amorphous InGaZnO₄ (a-InGaZnO₄), O atom (bonded to 2 In, 1 Ga and 1 Zn; 3.26 Å from the defect) at interstitial H (charge +1; as a hydroxyl; nearest metals Zn at 2.5 Å, Ga at 2.5 Å, In at 2.6 Å, In at 3.4 Å and In at 3.4 Å) by HSE06 on r2SCAN geometries (remark: such values missed their lab check; a learned potential made the glass) => ¹⁷O C_Q -3.80 MHz
process IrFCl(g) + e⁻ → IrF(g) + Cl⁺(g) + 2e⁻ by PBE0-D3(BJ)//ωB97X-D3(BJ) (remark: not checked against measurements; includes a large, rough spin-orbit shift) => 0 K thermochemical threshold energy 17.12 eV